Task: estimate the rev-vdW-DF2 result for 2H-tantalum diselenide in P6₃/mmc, No. 194 (uniaxial [1-100] strain of -1.6%).
Answer: density of states within about 0.2 eV of the Fermi level 0.828 states/eV per atom, energy relative to the unstrained cell 2.384 meV/atom and uniaxial stress, positive in tension -2.148 GPa

Task: estimate the DFT-PBEsol result for ScCdNi₄ in F-43m, No. 216.
Answer: density of states within about 0.2 eV of the Fermi level 0.703 states/eV per atom

Q: What does AM05 give for LaCo₂GeSi in I4mm, No. 107?
A: The density of states within about 0.2 eV of the Fermi level is 0.829 states/eV per atom.

Task: estimate the TASK result for ordered ZrIn₀.₅Al₀.₅ in P4/mmm, No. 123 (+1% (100) biaxial strain, out-of-plane dimension fixed).
Answer: density of states within about 0.2 eV of the Fermi level 0.588 states/eV per atom and mean Fermi velocity 4.541 10⁵ m/s

Task: estimate the WC result for TaNi₃ in Pm-3m, No. 221.
Answer: density of states within about 0.2 eV of the Fermi level 1.978 states/eV per atom and mean Fermi velocity 1.383 10⁵ m/s

Task: estimate the DFT-PBEsol result for La₇In in Fm-3m, No. 225.
Answer: density of states within about 0.2 eV of the Fermi level 1.253 states/eV per atom

Task: estimate the vdW-DF3-opt2 result for ZrTe₂ (zirconium ditelluride) in R-3m, No. 166.
Answer: density of states within about 0.2 eV of the Fermi level 0.315 states/eV per atom and mean Fermi velocity 5.155 10⁵ m/s

Q: What does WC give for NiAu₃ in I4/mmm, No. 139?
A: The density of states within about 0.2 eV of the Fermi level is 0.603 states/eV per atom and the energy relative to the P4/mmm structure is 41.71 meV/atom.

Q: What does HISS give for LaNiIn₂Si in Imm2, No. 44?
A: The density of states within about 0.2 eV of the Fermi level is 0.189 states/eV per atom.

Q: What does DFT-PBEsol give for SrPb₄ in I4/mmm, No. 139?
A: The density of states within about 0.2 eV of the Fermi level is 0.404 states/eV per atom, the elastic constant C11 is 34.10 GPa, the elastic constant C12 is 34.25 GPa, the elastic constant C13 is 34.88 GPa, the elastic constant C33 is 63.53 GPa and the elastic constant C44 is 5.49 GPa.

Task: estimate the BLYP result for ZrCo2Sb2 in I4/mmm.
Answer: density of states within about 0.2 eV of the Fermi level 0.643 states/eV per atom, spin polarisation near the Fermi level -10.90 % and largest spin moment on one atom 0.606 μB

Task: estimate the DFT-PBEsol result for Co₂ZnSi₂ in P4/mbm, No. 127.
Answer: density of states within about 0.2 eV of the Fermi level 0.346 states/eV per atom